Computed values

According to MS1, Ag₄TeSeS₆ (P1) (remark: doubtful: it includes the strain energy of another functional's geometry) has an energy of mixing from Ag2TeS3 and Ag2SeS3 in the Cc structure of 2.073 meV/atom.